First-principles data

With Tersoff (force field), we obtain for wurtzite Si$_{0.5}$Ge$_{0.5}$ [P6$_3$mc] (under biaxial strain of +1.2% in the (0001) plane) a lowest Γ-point phonon frequency excluding acoustic modes (imaginary reported as negative) of 123.1 cm^-1.
With rev-vdW-DF2, we obtain for SnZn$_4$Se$_4$Te [R3m] a unit-cell parameter a of 4.050 Å, a cell length c of 54.69 Å, a mass density of 5.281 g cm⁻³ and a mean nearest-neighbour (NN) spacing of 2.520 Å.
Calculations on Co$_4$FeAgO$_8$ [R3m] with PBE+U yield a net magnetic moment μ of 0.07 μB per atom.
Calculations on ordered Ge$_{0.25}$Si$_{0.75}$ [R3m] (under biaxial strain of +0.75% in the (0001) plane) with HSE06@PBE yield a calculated direct gap E$_g$,dir of 1.583 eV.
With r2SCAN, we obtain for Fe$_6$TeSe$_5$ [R3] (at 4 GPa) a calculated VBM–CBM gap of 0.63 eV.
Calculations on CrPAs [C2/m] (+1.5% shear strain between [010] and [001]) with SevenNet-l3i5 (machine-learned potential) yield a strain energy E$_s$ of 0.551 meV atom⁻¹ and a shear stress component of 0.837 GPa.
With PBEsol, we obtain for a sheet of NiO a net magnetic moment μ of 0.51 μB per atom.
With r2SCAN, we obtain for ordered PbTe$_{0.75}$Se$_{0.25}$ [R3m] a K$_0$ of 36 GPa.
Calculations on TaNbMn4 [F-43m] with LDA (remark: doubtful: it includes the strain energy of another functional's geometry) yield a ΔH$_f$ of -0.22 eV atom⁻¹.
Calculations on ordered Ta$_{1.5}$Nb$_{1.5}$C$_2$ [P3m1] with PBE yield an atomic volume of 12.9 Å3/atom.
With HSE06, we obtain for a sheet of SnTiZrSe$_6$ (under an in-plane biaxial strain of -1.2%) a calculated VBM–CBM gap of 0.88 eV.
Calculations on PbGeSi4 [P3m1] with PET-MAD-S 1.6 (machine-learned potential) yield a lowest Γ-point phonon frequency excluding acoustic modes (imaginary reported as negative) of 50.50 cm^-1.
With PBE, we obtain for EuCo2As2 [I4/mmm] a maximum atom-resolved spin moment of 6.499 μ_B.
Calculations on a sheet of MnMgSSe with r2SCAN (remark: not the ground state; doubtful) yield an E$_{vac}$ − E$_{VBM}$ of 5.95 eV.
With r2SCAN, we obtain for AuO$_2$ [I4$_1$/amd] a mass density of 9.261 g cm⁻³, a mean nearest-neighbour (NN) spacing of 2.016 Å, a unit-cell parameter a of 4.168 Å, a cell length c of 9.454 Å and a shortest Au–X distance (X any atom) of 2.016 Å.
With PBE, we obtain for Na2CO3 [C2/m] (+2.4% biaxial strain in the (001) plane, other dimensions held) a lowest Γ-point phonon frequency excluding acoustic modes (imaginary reported as negative) of -81.28 cm^-1, an average high-frequency dielectric constant of 2.300 and a directionally averaged long-wavelength refractive index of 1.516. In the lab, unstrained Na2CO3 (C2/m) shows a refractive index of 1.535 (powder).
With LDA, we obtain for SbVSe4 [P-6m2] a N(E) within ~0.2 eV of E$_F$ of 0.513 states/eV per atom, a spin polarization around the Fermi energy of -30.67 % and a maximum atom-resolved spin moment of 0.980 μ_B.
Calculations on Ti$_2$ZrSi$_3$O$_{12}$ [P1] with HSE03 yield a calculated direct gap E$_g$,dir of 5.635 eV.
Calculations on GeSn$_3$S$_3$Se$_5$ [P3m1] with LDA (remark: doubtful: the gap is so narrow that the bands may be crossed or inverted) yield a calculated VBM–CBM gap of 0.14 eV.
With PBEsol, we obtain for HfVCN [P4/mmm] an atomic volume of 10.4 Å3/atom.
With PBEsol, we obtain for Ga$_2$InYN$_4$ [Pmmm] (lattice fixed to that of YInAl$_2$N$_4$) (remark: doubtful) a N(E) within ~0.2 eV of E$_F$ of 0.110 states/eV per atom.
Calculations on B2 FeCo [Pm$\bar{3}$m] with r2SCAN (remark: doubtful: it includes the strain energy of another functional's geometry) yield an energy difference ΔE with respect to the Amm2 phase of -94.22 meV atom⁻¹.
With PBE, we obtain for Mn$_2$MgSe$_4$ [Fd$\bar{3}$m] (ferromagnetically ordered) a maximum atom-resolved spin moment of 2.095 μ_B.
Calculations on CoNiGeSi [Pmm2] with PBE yield an atomic volume of 12.3 Å3/atom.